DFT results

1. hexafluoroacetylacetone (enol) adsorbed on bare In0.5Ga0.5As(110), coverage 0.69 per nm², intact: r2SCAN+rVV10 (remark: the alloy is an ordered stand-in) shortest C(adsorbate)-As(surface) bond length 2.12 Å, shortest O(adsorbate)-Ga(surface) bond length 1.94 Å, largest adsorption-induced change in C-C bond length 0.116 Å, largest C-O bond length change upon adsorption 0.090 Å, largest C-F bond length change upon adsorption 0.041 Å